Computed values

When a 4 nm layer of Ga22In14N36:Sr is calculated with drift-diffusion with HSE06 capture coefficients and radiative matrix elements, the common logarithm of the IQE at 10 amperes per square centimeter is 1.81 %.